DFT results

CsY(SeO$_3$)$_2$ in Pa$\bar{3}$ by DFT-r2SCAN => bulk modulus B 37 GPa
CuV$_2$O$_6$ in P$\bar{1}$ by r2SCAN+U => bulk modulus B 39 GPa
beta-NiUO$_4$ by r2SCAN+U => bulk modulus B 122 GPa
Ta$_2$AsS$_{10}$ in P2$_1$2$_1$2 by r2SCAN+D4 => bulk modulus B 15 GPa
Cd$_3$MnTe$_4$ in I$\bar{4}$2m by DFT-r2SCAN => bulk modulus B 40 GPa
ZnInAsSe in Pmn2$_1$ by r2SCAN+rVV10 => bulk modulus B 62 GPa
TiNb$_3$C$_4$ in Cmmm by DFT-r2SCAN => bulk modulus B 300 GPa
BeCdSn$_2$As$_4$ in I$\bar{4}$2m by r2SCAN+rVV10 => bulk modulus B 65 GPa
TiP-type HfAs in P63/mmc by DFT-r2SCAN => bulk modulus B 135 GPa
ordered Mg$_{0.5}$Cd$_{0.5}$S in P$\bar{4}$m2 by r2SCAN+rVV10 => bulk modulus B 62 GPa
Ni11NbO8(BO3)4 in Pmc21 by r2SCAN+U => bulk modulus B 182 GPa
Cu2Mg3(AsO4)4 in P1 by r2SCAN+U => bulk modulus B 52 GPa
CuGaSeS in Cc by r2SCAN+rVV10 => bulk modulus B 81 GPa
Bi$_2$TiO$_5$ in Cmc2$_1$ by DFT-r2SCAN => bulk modulus B 40 GPa
CaLaN$_4$ in P4/mmm by DFT-r2SCAN => bulk modulus B 108 GPa
Tm2Ta2C3 in C2/m by DFT-r2SCAN => bulk modulus B 172 GPa
Zn$_2$InPN$_4$ in Pmn2$_1$ by r2SCAN+rVV10 => bulk modulus B 185 GPa
ErNiGa4 in Cmcm by DFT-PBEsol => bulk modulus B 102 GPa
HfMoP in P4/nmm by DFT-r2SCAN => bulk modulus B 157 GPa
Ca$_3$Sn$_2$O$_7$ in Cmc2$_1$ by DFT-r2SCAN => bulk modulus B 147 GPa
Ca$_2$TbRuO$_6$ in P2$_1$/c by DFT-r2SCAN => bulk modulus B 153 GPa
NaIn$_2$Ga in Pnma by r2SCAN+rVV10 => bulk modulus B 39 GPa
Y$_2$NS in R$\bar{3}$m by DFT-r2SCAN => bulk modulus B 126 GPa
ZrRh$_2$Cu in Fm$\bar{3}$m by DFT-r2SCAN => bulk modulus B 191 GPa
SrC$_4$H$_4$O$_6$·H$_2$O in P2$_1$ by r2SCAN+rVV10 => bulk modulus B 28 GPa
Cd$_3$BeS$_4$ in P$\bar{4}$3m by DFT-r2SCAN => bulk modulus B 68 GPa
Zr$_3$In in P4/mmm by r2SCAN+rVV10 => bulk modulus B 99 GPa
Ru3Si7 in Im-3m by DFT-PBEsol => bulk modulus B 181 GPa
DyNi₄Si in Cmmm, no. 65 by DFT-r2SCAN => bulk modulus B 172 GPa
Th5SbTe4 in P4/mmm by r2SCAN+rVV10 => bulk modulus B 90 GPa
Sc2(SO4)2(SeO4) in Pc by r2SCAN+rVV10 => bulk modulus B 39 GPa
KSb$_2$Se$_4$ in P$\bar{1}$ by r2SCAN+rVV10 => bulk modulus B 21 GPa